[PET-OMat-S (machine-learned potential)] Ba2FeSnO6 (P4/mmm, #123), -0.75% uniaxial strain parallel to [001]: energy relative to the unstrained structure = 0.464 meV atom⁻¹, σ (uniaxial, tension positive) = -1.397 GPa
[MACE-MPA-0+D3(BJ) (machine-learned potential)] β-indium sulfide, (001) biaxial strain, ε = -0.5%: energy relative to the unstrained structure = 0.190 meV atom⁻¹, mean biaxial stress (tension positive) = -0.261 GPa
[LAK] Zn2SSe (P-4m2, #115), (001) biaxial strain, ε = +2%: energy relative to the unstrained structure = 4.051 meV atom⁻¹, mean biaxial stress (tension positive) = 1.296 GPa
[r²SCAN] Hf3TiS8, sheet, -1% biaxial strain in its plane: energy relative to the unstrained structure = 2.466 meV atom⁻¹, mean in-plane 2D stress (positive = tensile) = -1.081 N/m
[PET-MAD-S 1.6 (machine-learned potential)] MgS (P63mc), +3% biaxial strain in the (0001) plane: energy relative to the unstrained structure = 13.08 meV atom⁻¹, mean biaxial stress (tension positive) = 3.000 GPa
[PW91] hexagonal diamond silicon (P63/mmc, #194), +1% uniaxial strain parallel to [1-100]: energy relative to the unstrained structure = 1.032 meV atom⁻¹, σ (uniaxial, tension positive) = 1.638 GPa
[GFN1-xTB (tight binding)] Ga4NP3 (P-4m2, #115), +6.75% shear, axes [100] and [001]: energy relative to the unstrained structure = 13.55 meV atom⁻¹, shear stress τ = 3.223 GPa
[PET-OMat-S (machine-learned potential)] Pd3AuSn2 (P-3m1, #164), -1% uniaxial strain parallel to [1-100]: energy relative to the unstrained structure = 0.394 meV atom⁻¹, σ (uniaxial, tension positive) = -0.688 GPa